Computed values

r2SCAN predicts that PbTaO2N [P31] has an electronic part of the relative permittivity at the r²SCAN level of 7.55.

r2SCAN gives LiPa₂TaO₈ [P4̄2m] an electronic part of the relative permittivity at the r²SCAN level of 5.27.

r2SCAN gives Tm7P3S6 [P-31m] an electronic part of the relative permittivity at the r²SCAN level of 7.91.

r2SCAN predicts that barium hexafluorostannate [R3̄] has an electronic part of the relative permittivity at the r²SCAN level of 2.33.

r2SCAN gives KWO₃F [P2₁/m] an electronic part of the relative permittivity at the r²SCAN level of 2.83.

r2SCAN predicts that Cu₃P₄S₃I₃ [Pnma] has an electronic part of the relative permittivity at the r²SCAN level of 5.82.

r2SCAN gives Ta₂IrPtGaGe [R3m] an electronic part of the relative permittivity at the r²SCAN level of 17.40.

r2SCAN predicts that ordered In₀.₅Al₀.₅N [Pna2₁] has an electronic part of the relative permittivity at the r²SCAN level of 5.46.

r2SCAN gives LaAlGe₃O₉ [R3̄] an electronic part of the relative permittivity at the r²SCAN level of 3.65.

r2SCAN predicts that Cd₃AsI₃ [Cmc2₁] has an electronic part of the relative permittivity at the r²SCAN level of 5.42.

r2SCAN predicts that LiPtRhO₄ [P2/m] has an electronic part of the relative permittivity at the r²SCAN level of 6.40.

r2SCAN predicts that BiAlO₃ [Pmc2₁] has an electronic part of the relative permittivity at the r²SCAN level of 5.07.

r2SCAN predicts that MgTiGe₃O₉ [P1̄] has an electronic part of the relative permittivity at the r²SCAN level of 4.21.

r2SCAN gives Zr3Ti6SbO20 [P2] an electronic part of the relative permittivity at the r²SCAN level of 6.14.

r2SCAN gives vaterite LuBO3 [C2/c] an electronic part of the relative permittivity at the r²SCAN level of 3.39.

r2SCAN gives CdBe4Te5 [I-4m2] an electronic part of the relative permittivity at the r²SCAN level of 7.10.

r2SCAN predicts that Cd₂Zn₂PSeSBr [Pc] has an electronic part of the relative permittivity at the r²SCAN level of 5.91.

r2SCAN gives Ba₃PbSn₄O₁₂ [R3m] an electronic part of the relative permittivity at the r²SCAN level of 4.56.

r2SCAN predicts that LiC₆H₄O₃N·H₂O [P2₁/c] has an electronic part of the relative permittivity at the r²SCAN level of 2.77.

r2SCAN gives Cu3Cd2Zn2Al3Te8Se2 [C2] an electronic part of the relative permittivity at the r²SCAN level of 8.01.

r2SCAN gives LiSr3Ca2YMg11N12 [Cm] an electronic part of the relative permittivity at the r²SCAN level of 5.41.

r2SCAN gives ordered Ge₀.₀₆₂₅Si₀.₉₃₇₅C [Pmm2] an electronic part of the relative permittivity at the r²SCAN level of 6.58.

r2SCAN gives NaScS₂ [R3̄m] an electronic part of the relative permittivity at the r²SCAN level of 5.50.

r2SCAN predicts that Be₃Se₂S [Imm2] has an electronic part of the relative permittivity at the r²SCAN level of 5.39.